Simulation summary

According to r²SCAN, a Zn atom (bonded to 4 O at 1.88 to 2.08 Å) (the 3rd highest in coupling of 3 such) in amorphous indium gallium zinc oxide with an atomic ratio of In:Ga:Zn = 1:1:4 (undefected host, quenched structure no. 2) (remark: such values missed their lab check; a learned potential made the glass) has a ⁶⁷Zn C_Q of -23.3 MHz and an EFG asymmetry parameter η of 0.74.

At the r²SCAN level, a Zn atom (bonded to 4 O at 1.92 to 2.04 Å) in a-InGaZnO<sub>4</sub> cooled at a rate of 3 × 10¹² K/s (undefected host, quenched structure no. 3) (remark: such values missed their lab check; a learned potential made the glass) shows a ⁶⁷Zn C_Q of -23.7 MHz and an EFG asymmetry parameter η of 0.84.

According to LAK on r2SCAN geometries, a Zn atom (neighbours O at 1.96, 1.98, 2.03 and 2.43 Å; H at 1.68 Å; nearest metal Ga at 2.72 Å; 1.68 Å from the defect) at interstitial H (charge -1; as H on metal; nearest metals Zn at 1.7 Å, Ga at 1.7 Å, Zn at 2.9 Å, Zn at 3.0 Å and In at 3.3 Å) in amorphous indium gallium zinc oxide with an atomic ratio of In:Ga:Zn = 1:1:2 (remark: such values missed their lab check; a learned potential made the glass; usually not the lowest form at this charge; includes a lasting rearrangement of the glass) has a ⁶⁷Zn C_Q of 24.7 MHz and an EFG asymmetry parameter η of 0.27.

According to HSE06 on r2SCAN geometries, a Zn atom (bonded to 3 O and 1 H; to 4 O without the defect; 1.69 Å from the defect) at an O vacancy holding one H (charge -1; as H on metal; the missing O was bonded to 1 In and 3 Zn; nearest metals In at 1.9 Å, Zn at 1.9 Å, Zn at 2.3 Å, Zn at 2.4 Å and Zn at 3.6 Å) in amorphous In-Zn oxide (In:Zn = 1:2) (remark: such values missed their lab check; a learned potential made the glass; it may ionize in a larger cell; metals trap two of the electrons, and in HSE06 such forms are almost never as stable as charge +1) has a ⁶⁷Zn C_Q of 11.2 MHz.

According to LAK on r2SCAN geometries, a Zn atom (neighbours O at 1.88, 1.89 and 1.90 Å; nearest metal Ga at 2.91 Å; 2.22 Å from the defect) at an O vacancy (charge +2; the missing O was bonded to 2 In and 2 Zn; nearest metals Zn at 2.2 Å, Zn at 2.4 Å, In at 2.5 Å, In at 2.7 Å and Ga at 2.9 Å) in amorphous indium gallium zinc oxide with an atomic ratio of In:Ga:Zn = 2:1:1 (remark: such values missed their lab check; a learned potential made the glass; includes a lasting rearrangement of the glass) has a ⁶⁷Zn C_Q of 61.5 MHz and an EFG asymmetry parameter η of 0.10.

At the r²SCAN level, a Zn atom (bonded to 4 O at 1.91 to 2.02 Å) in amorphous indium gallium zinc oxide with an atomic ratio of In:Ga:Zn = 2:1:2 (undefected host, quenched structure no. 2) (remark: such values missed their lab check; a learned potential made the glass) shows a ⁶⁷Zn C_Q of 26.0 MHz and an EFG asymmetry parameter η of 0.38.

At the LAK on r2SCAN geometries level, a Zn atom (bonded to 4 O; 2.66 Å from the defect) at interstitial H (charge +1; as a hydroxyl; nearest metals Zn at 2.3 Å, In at 2.5 Å, Zn at 2.7 Å, Zn at 2.7 Å and Zn at 2.8 Å) in amorphous In-Zn oxide (In:Zn = 1:3) (remark: such values missed their lab check; a learned potential made the glass; includes a lasting rearrangement of the glass; the sign means little, as η is near 1) shows a ⁶⁷Zn C_Q of -18.8 MHz.

According to HSE06 on r2SCAN geometries, a Zn atom (bonded to 4 O; 3.49 Å from the defect) at interstitial H (charge +1; as a hydroxyl; nearest metals Zn at 2.5 Å, Zn at 2.5 Å, In at 2.7 Å, Zn at 2.7 Å and In at 3.0 Å) in amorphous In-Ga-Zn oxide (In:Ga:Zn = 2:1:3) (remark: such values missed their lab check; a learned potential made the glass) has a ⁶⁷Zn C_Q of -11.0 MHz.